Simulation summary

Q: What does our DFT code (r2SCAN) give for a solid solution of 35 mol% AlAs in GaAs, Zn-doped at a level of 10^18.4 cm⁻³, grown under hydrogen (10^−1 bar, 800 °C, anion share 0.6) and thermally annealed at 400 °C?
A: The log10 of the p-type carrier density in 1/cm³ is 18.20, the acceptor energy level is 0.0438 eV and the supersaturation Δμ is -0.901 eV.

Q: What does our DFT code (r2SCAN) give for the 4H polytype of SiC containing 10^18.4 Al dopant atoms/cm³ after growth at 1875 °C in a 10^−3.5 bar hydrogen ambient with anion share 1 (remark: hydrogen from H2 or its compound with the anion, whichever gives it the lower chemical potential)?
A: The log10 of the p-type carrier density in 1/cm³ is 17.75, the acceptor energy level is 0.160 eV, the log10 of the compensating charge density in cm⁻³ is 12.41 and the supersaturation Δμ is -1.47 eV.

Q: What does VASP (PBEsol) give for AlSb with 10^18.5 zinc dopant atoms per cubic centimetre, synthesized at 900 °C with the anion share set to 0.67?
A: The log10 of the p-type carrier density in 1/cm³ is 18.50, the acceptor energy level is 0.0303 eV and the supersaturation Δμ is -0.892 eV.

Task: estimate the DFT code (r2SCAN) result for SnS, doped with 10^16 cm⁻³ N, grown at 500 °C with anion share 0.
Answer: log10 of the p-type carrier density in 1/cm³ 19.34, acceptor energy level 0.00138 eV, log10 of the compensating charge density in cm⁻³ 14.71 and supersaturation Δμ 0.0584 eV

Q: What does VASP (PBEsol with hybrid band edges) give for Ga-doped (10^19.5 cm⁻³) SiGe with x_Ge = 47% and a growth temperature of 900 °C?
A: The log10 of the p-type carrier density in 1/cm³ is 19.50, the acceptor energy level is 0.0267 eV and the supersaturation Δμ is -0.342 eV.

Task: estimate the DFT code (r2SCAN) result for SnSe, doped with 10^17 cm⁻³ Tl, grown at 360 °C with anion share 1.
Answer: log10 of the p-type carrier density in 1/cm³ 19.60, log10 of the solubility limit in cm⁻³ 20.46 and supersaturation Δμ -0.632 eV

Task: estimate the DFT code (r2SCAN) result for beryllium-doped CuGaS2 with a dopant concentration of 10^19.5 cm⁻³, grown at 950 °C with anion and copper shares of 1 and 1 respectively.
Answer: log10 of the p-type carrier density in 1/cm³ 21.02, log10 of the compensating charge density in cm⁻³ 17.21 and supersaturation Δμ -0.449 eV

Task: estimate the VASP (PBEsol with hybrid band edges) result for MoS2 with 45% WS2, doped with 10^20.7 cm⁻³ Nb, grown at 900 °C with anion share 0.8.
Answer: log10 of the p-type carrier density in 1/cm³ 20.70, acceptor energy level 0.181 eV, log10 of the solubility limit in cm⁻³ 20.44 and supersaturation Δμ 0.246 eV

Q: What does our DFT code (r2SCAN) give for Ge:Ga ([Ga] = 10^20 cm⁻³) grown at 800 °C?
A: The log10 of the p-type carrier density in 1/cm³ is 20.00, the acceptor energy level is 0.00847 eV and the supersaturation Δμ is -0.641 eV.

Task: estimate the VASP (PBEsol with hybrid band edges) result for ZnTe with 10^16.7 copper dopant atoms per cubic centimetre, synthesized at 700 °C with the anion share set to 1.
Answer: log10 of the p-type carrier density in 1/cm³ 16.89, acceptor energy level 0.109 eV, log10 of the compensating charge density in cm⁻³ 13.35, log10 of the solubility limit in cm⁻³ 19.34 and supersaturation Δμ -0.839 eV

Task: estimate the VASP (PBEsol with hybrid band edges) result for GaAs, doped with 10^19.08 cm⁻³ Be, grown at 800 °C with anion share 0.37 and 10^−1 bar of hydrogen, annealed at 475 °C.
Answer: log10 of the p-type carrier density in 1/cm³ 19.08, acceptor energy level 0.0202 eV, log10 of the compensating charge density in cm⁻³ 14.96 and supersaturation Δμ -0.315 eV

Q: What does our DFT code (r2SCAN) give for GaP, doped with 10^18.8 cm⁻³ Be, grown at 1000 °C with anion share 0.5?
A: The log10 of the p-type carrier density in 1/cm³ is 18.80, the acceptor energy level is 0.0392 eV and the supersaturation Δμ is -0.773 eV.